Computed values

Ta4S3Se5 in Pm, +1% biaxial strain in the (001) plane by PBE+D3(BJ) -> E_strained − E_unstrained 2.489 meV/atom, average in-plane stress (tensile positive) 2.201 GPa
4H-ZnS in P63mc, +2.4% biaxial strain in the (0001) plane by DFT-LDA -> E_strained − E_unstrained 10.77 meV/atom, average in-plane stress (tensile positive) 3.671 GPa
cubic Rb₃Bi, ε_[111] = +1.5%, uniaxial by DFT (PBE) -> E_strained − E_unstrained 0.646 meV/atom, uniaxial stress σ (positive in tension) 0.283 GPa
ZrMoN₂ in P3̄m1, +0.5% isotropic strain within the (0001) plane by DFT (PBE) -> E_strained − E_unstrained 0.881 meV/atom, average in-plane stress (tensile positive) 2.473 GPa
CoNi₃Cu₈ in Pm3̄m, -3.6% biaxial (110) strain at constant perpendicular cell length by EAM (force field) -> E_strained − E_unstrained 24.29 meV/atom, average in-plane stress (tensile positive) -8.546 GPa
Cd₃ZnS₃Se in R3m, +2.4% biaxial (101̄0) strain at constant perpendicular cell length by DFT (PBEsol) -> E_strained − E_unstrained 11.63 meV/atom, average in-plane stress (tensile positive) 3.075 GPa
beta-SnSe in Cmcm, +1% biaxial strain in the (010) plane by rev-vdW-DF2 -> E_strained − E_unstrained 1.942 meV/atom, average in-plane stress (tensile positive) 1.169 GPa
Ni3S4 in Fd-3m, +3% uniaxial strain along [111], other dimensions held by PET-OMat-S (machine-learned potential) -> E_strained − E_unstrained 7.196 meV/atom, uniaxial stress σ (positive in tension) 5.110 GPa